{"formula": "TiVRu2N2", "sg": "Imm2", "xc": "HSE06", "computed bandgap energy [eV]": 0.00}
{"formula": "Ti2Ta2C3", "sg": "C2/m", "xc": "PBEsol+DMFT", "computed bandgap energy [eV]": 0.00}
{"formula": "BeZnSnPbP4", "sg": "I-4", "case": "lattice parameters set to BeZnSnPbAs4 values", "xc": "HISS", "computed bandgap energy [eV]": 1.14}
{"formula": "InGaBi2S2", "sg": "Cm", "case": "shear strain of +2.25% between the [001] and [010] directions", "xc": "HSE06+D3(BJ)", "computed bandgap energy [eV]": 0.75}
{"formula": "MgZn2S2Se", "sg": "P3m1", "xc": "HSE06", "computed bandgap energy [eV]": 2.85}
{"formula": "Pb3ZnSTe2Se", "sg": "Pm", "xc": "AM05", "computed bandgap energy [eV]": 0.70}
{"formula": "Ba6S5Te", "sg": "C2/m", "xc": "r2SCAN+rVV10", "computed bandgap energy [eV]": 2.24}
{"formula": "NiAs-type IrSn", "case": "(11-20) plane strained biaxially by +0.5%", "xc": "r2SCAN", "computed bandgap energy [eV]": 0.00}